First-principles data

With r²SCAN+D3(BJ)-ATM, we obtain for Sn3SiGe4C8 [Fmm2] a calculated bandgap of 1.7 eV. With r2SCAN, we obtain for the (10-10) surface of Y3PtGa3Sn2 [P-62m] (6.3 Å film) a calculated bandgap of 0.0 eV. Calculations on the (110) surface of rock-salt ScSe [Fm-3m] (15.3 Å film) with r²SCAN+D3(BJ) yield a calculated bandgap of 0.0 eV. Calculations on a Co2Cu5(100) slab [Immm, #71] (3.7-Å-thick slab) with PBEsol yield a calculated bandgap of 0.0 eV. With BEEF-vdW, we obtain for a BaNiSnGe2(100) slab [I4mm, #107] (4.6-Å-thick slab) a calculated bandgap of 0.0 eV. With SOGGA, we obtain for WFe2Ni [I-4m2, #119] a calculated bandgap of 0.0 eV. With r²SCAN+rVV10, we obtain for a SrAl(11-20) slab [R-3m, #166] (6.7-Å-thick slab) a calculated bandgap of 0.0 eV. With optB88-vdW, we obtain for Ca4AsP7 [Cm] a calculated bandgap of 0.0 eV. Calculations on the (100) surface of SrMg2PtGa [I4mm] (4.4 Å film) with MVS yield a calculated bandgap of 0.0 eV. With r2SCAN, we obtain for a ZrNb2N(100) slab [P4/nmm, #129] (8.2-Å-thick slab) a calculated bandgap of 0.0 eV. Calculations on ordered PtGe0.5Si0.5 [Pmc21, #26] with OFR2 yield a calculated bandgap of 0.0 eV. Calculations on the (110) surface of RuCoGaGe [F-43m] (8.3 Å film) with HSEsol yield a calculated bandgap of 0.0 eV. With r2SCAN, we obtain for TiNb3Co4Si4 [Pm] a calculated bandgap of 0.0 eV. Calculations on a sheet of WReS4 [Pmmn] (2 layers) with HSE06 yield a calculated bandgap of 0.0 eV. Calculations on MoRh2Cu [I4/mmm, #139] with r²SCAN+rVV10 yield a calculated bandgap of 0.0 eV. With HSEsol, we obtain for a HfPtNiZn(100) slab [I-4m2, #119] (7.9-Å-thick slab) a calculated bandgap of 0.0 eV. Calculations on ordered Zr5Zn0.5Cd0.5Pb3 [P-31m, #162] with HSE06 yield a calculated bandgap of 0.0 eV. With r²SCAN+D3(BJ)-ATM, we obtain for BaCuGa2 [Cmcm, #63] a calculated bandgap of 0.0 eV. With PBEsol, we obtain for Pb7Ga2 [P-31m, #162] a calculated bandgap of 0.0 eV. Calculations on a Cs2MoOBr5(100) slab [I4mm, #107] (7.5-Å-thick slab) with PBEsol yield a calculated bandgap of 0.7 eV. With rVV10, we obtain for the (100) surface of TiIrAl2 [I-4m2] (11.7 Å film) a calculated bandgap of 0.0 eV. With HSE06, we obtain for Mg2HgSe3 [Cc, #9] a calculated bandgap of 2.1 eV. Calculations on Co3NiAg2Al6 [I4mm, #107] with HISS yield a calculated bandgap of 0.0 eV. With HSE06, we obtain for AuCoF6 [P-1, #2] a calculated bandgap of 3.0 eV.